Calculated properties

NaZr8TaC8Bi2 (P3m1), He interstitial by r²SCAN -> interstitial helium binding energy -0.76 eV, ΔV_rel(He_i) 3.3 Å^3, change in the cell's net magnetic moment due to a single helium interstitial 0.00 μB
Hf13TaAs14 (P63) by r²SCAN -> net magnetization 0.00 μ_B/atom
W2C(110) (Pnnm) by r²SCAN -> surface energy γ 3.12 J/m²
ordered MgTe0.25Se0.75 (P-3m1) by r²SCAN+rVV10 -> compression modulus 63 GPa
Cu2O3(111) (Fdd2), alternative termination by r²SCAN (remark: may be polar) -> surface energy γ 0.84 J/m²
CsCl-type MgPd (Pm-3m), neutral Pd vacancy by r²SCAN with the RPA's correction -> Pd vacancy formation energy with RPA correction 1.66 eV
RbY21Ni14Si14Cl14 (P-3) by r²SCAN+rVV10 (remark: the magnetic order is undecided) -> largest atom-resolved magnetic moment 0.09 μB, μ_0M_s 0.01 T, abs(P(EF)) 14 %, energetic preference for ferromagnetism over the lowest-lying alternative ordering 2 meV per magnetic atom
Ni3In (P63/mmc) by r²SCAN -> modulus of elasticity in shear 65 GPa, elastic modulus 173 GPa
Li3GdI6 (C2/m) by r²SCAN -> modulus of elasticity in shear 8 GPa, elastic modulus 20 GPa
HfNbC2 (P4/mmm), face: (0 0 1) by r²SCAN -> (001) surface energy (lowest-energy termination) 1.73 J/m², electron work function ϕ of the (001) facet in its energetically favoured termination 3.56 eV
TiInB (Cm) by r²SCAN -> mean atomic volume 15.0 Å³ per atom
Th2N (P-3m1) by r²SCAN -> computed Eg 0.00 eV